First-principles data

BiAuO₃ (bismuth gold oxide) in Pnma, interstitial H atom
functional: the study of a defect in HSE06 (with r2SCAN+rVV10's lattice and size correction)
distance of the deepest charge transition level from the closer band edge, calculated with HSE06: 0.40 eV
interstitial H donor level below the CBM (HSE06): 0.40 eV
H⁺ interstitial formation energy at the valence band edge with respect to gas-phase H₂ (HSE06 hybrid functional): -1.44 eV

Zn2Ti3O8 in P4332, interstitial Al
functional: the study of a defect in HSE06 (with r2SCAN's lattice and size correction)
distance of the deepest charge transition level from the closer band edge, calculated with HSE06: 0.61 eV

rock-salt magnesium monosulfide in Fm3̄m, substitutional Cl impurity at the S site
functional: a hydrogen-like model (on r2SCAN+rVV10's band mass)
remark: a hydrogen-like estimate
distance of the deepest charge transition level from the closer band edge, calculated with HSE06: 0.02 eV
HSE06 donor transition level of the dopant below the conduction-band minimum: 0.02 eV

LiSrN (lithium strontium nitride) in P4₂/mmc, interstitial H atom
functional: a hydrogen-like model (on r2SCAN+rVV10's band mass)
remark: a hydrogen-like estimate
distance of the deepest charge transition level from the closer band edge, calculated with HSE06: 0.03 eV
interstitial H donor level below the CBM (HSE06): 0.03 eV

zinc-blende indium monoarsenide in F4̄3m, substitutional S impurity at the As site
functional: a hydrogen-like model (on r2SCAN+rVV10's band mass)
remark: a hydrogen-like estimate
distance of the deepest charge transition level from the closer band edge, calculated with HSE06: 0.00 eV
HSE06 depth of the S donor level below the CBM: 0.00 eV

monocalcium gallate (CaGa₂O₄) in Pna2₁, substitutional Ti impurity at the Ca site
functional: the study of a defect in HSE06 (with r2SCAN's lattice and size correction)
distance of the deepest charge transition level from the closer band edge, calculated with HSE06: 2.37 eV

Bi₃VO₇ (bismuth vanadium oxide) in P1̄, interstitial C atom
functional: the study of a defect in HSE06 (with r2SCAN's lattice and size correction)
distance of the deepest charge transition level from the closer band edge, calculated with HSE06: 1.33 eV

ordered Mg₀.₁₂₅Zn₀.₈₇₅Se in F4̄3m, substitutional In impurity at the Zn site
functional: a hydrogen-like model (on r2SCAN's band mass)
remark: a hydrogen-like estimate
distance of the deepest charge transition level from the closer band edge, calculated with HSE06: 0.02 eV
HSE06 depth of the In donor level below the CBM: 0.02 eV